Simulation summary

[r2SCAN with HSE06 band edges] Ga on a Ge(111) substrate: φ_Bn = 0.702 eV, φ_Bp = -0.0490 eV